Calculations on PbSiCS (R3m) (pressure: 2 GPa) with r2SCAN (remark: doubtful) yield a hole mass (harmonic mean over directions) of 0.800 m_e.
Calculations on Ga2In3P4As (R3m) (uniaxial [0001] strain of +1.5%) with PBE yield a lattice constant a of 4.110 Å, a lattice constant c of 51.29 Å, a density of 4.534 g/cm³, a mean distance to the nearest neighbour of 2.482 Å, a shortest distance from As to its first shell of neighbours of 2.517 Å and a longest distance from As to its first shell of neighbours of 2.695 Å.
With PBE, we obtain for sodium disulfide (P6_3/mmc) a formation energy of -0.23 eV/atom. When NaS (P-62m) is measured, the formation enthalpy is -48.1 kcal/mol (298 K).
Calculations on petedunnite (ZnCaSi2O6) with LDA yield a formation energy of -3.00 eV/atom.
Calculations on dhcp aluminum (P6_3/mmc) (pressure: 1.5 GPa) with r2SCAN yield a lattice constant a of 2.811 Å, a lattice constant c of 9.156 Å, a density of 2.860 g/cm³, a mean distance to the nearest neighbour of 2.806 Å, a shortest distance from Al to its first shell of neighbours of 2.806 Å and a longest distance from Al to its first shell of neighbours of 2.811 Å. Measurements on Al (Fm-3m) at ambient pressure find a density of 2.7 g/cm³ (cast).
With PBE, we obtain for a 2D sheet of ZrHfSe2Te2 (uniaxial Δa/a_0 = +2%, with a the shortest lattice vector) a transverse strain in the plane of -0.426 %.
Calculations on platinum nickel silicide (Pt3Ni5Si4) (P3m1) (+1.5% biaxial strain parallel to (10-10)) with PET-OMat-S (machine-learned potential) yield a volume of 13.0 Å³/atom.
With PBEsol, we obtain for the Ti-Ta-W-Co compound TiTa2WCo8 (P3m1) a density of 12.38 g/cm³, a mean distance to the nearest neighbour of 2.446 Å, a lattice constant a of 4.661 Å, a lattice constant c of 7.597 Å and a mean distance from the W site to its 16 nearest neighbours of 2.756 Å.